Calculations on a lattice Al atom given an initial recoil energy in aluminum arsenide (AlAs) (F-43m) (PKA bonded to 4 As, 144-atom supercell, T = 0 K, recoil about 3° off [111] and 3° from the direction to a bonded neighbor, impact parameter 0.1 Å with the As atom 2.5 Å ahead, single trajectory at a PKA energy of 24.8 eV) with PBEsol on r2SCAN geometries (remark: not checked against measurements) yield an energy stored in the relaxed damage of 9.51 eV.
Calculations on a recoiling Si atom in SiC (P63mc) (4H polytype, on one of the polytype's inequivalent sites, bonded to 4 C, 192-atom cell at 0 K, kicked about 3° off [0001], 3° from pointing at a bonded neighbour, on a line that passes 0.1 Å from the C atom 1.9 Å ahead, one trajectory after a recoil of 61.6 eV) with PBEsol on r2SCAN geometries (remark: not checked against measurements) yield an energy stored in the relaxed damage of 5.29 eV.